First-principles data

RPA@PBEsol//r²SCAN+rVV10 run on GaN(10-10) + 6.1 H/nm² (adsorbed on the bare surface), reaction 1/2 H2(g) → H(surface), simulation cell with a 0.99 nm² cross-section parallel to the surface (remark: not checked against measurements) finished: average reaction energy from zero to this coverage = -0.89 eV
rev-vdW-DF2//r²SCAN+rVV10 run on H-capped 4H-SiC(0001) with 12.2 H per nm² swapped for I (one H on every top Si before exchange), reaction H(surface) + 1/2 I2(g) → I(surface) + 1/2 H2(g), simulation cell with a 0.98 nm² cross-section parallel to the surface (remark: r2SCAN+rVV10 missed its lab check on metals; a rebuilt layer, which a real surface needn't reach; on the hexagonally stacked one of this polytype's two terraces) finished: average reaction energy from zero to this coverage = 0.65 eV
r²SCAN+rVV10 run on initially bare CoSi2(111), ending in a Si-Co-Si trilayer, after adsorbing 0.9 I per nm², reaction I(g) → I(surface), 1.10 nm² cell (remark: not checked against measurements) finished: average reaction energy from zero to this coverage = -2.71 eV
rev-vdW-DF2//r²SCAN+rVV10 run on initially bare rutile GeO2(110), after adsorbing 3.7 HCl per nm², reaction HCl(g) → HCl(surface, split or whole), 1.07 nm² cell (remark: not checked against measurements; sensitive to the slab's thickness) finished: average reaction energy from zero to this coverage = -1.37 eV, ΔE_r averaged over the coverage interval starting at 2.8 nm⁻² and ending at this coverage = -0.87 eV